DFT results

| Formula | Symmetry | Theory | Remark | E_f [eV per atom] |
|---|---|---|---|---|
| Sn2Pb3Se6 | C2 | rVV10 | doubtful: it includes the strain energy of another functional's geometry | -0.43 |
| Zr2AuGa | Pmmm | hybrid DFT (HSE06) | - | -0.54 |